{"formula": "cubic Cu (copper)", "sg": "Fm3̄m", "case": "yttrium diffusion via vacancies, on Cu's site, paired with a vacancy of Cu", "xc": "DFT (r2SCAN)", "QTAIM charge of Y in the ground-state configuration [e]": 1.62, "m_Y, lowest-energy state [μ_B]": 0, "ΔV_rel (ground state) [Å3]": 11.3, "closest Y-Cu contact in the lowest-energy structure [Å]": 2.57}
{"formula": "extra Y atom in phosphosilicate glass with one P to eight Si", "case": "charge +1, mean over cells", "xc": "DFT (r2SCAN)", "remark": "the glass is a bond-switching model", "atoms-in-molecules charge of Y in the pre-migration state [e]": 2.30, "total spin magnetic moment at the initial NEB endpoint [μ_B]": 0.0, "distance from Y to its nearest atom at the start of migration [Å]": 2.05, "strain energy of the glass in the initial state of migration [eV]": 7.68}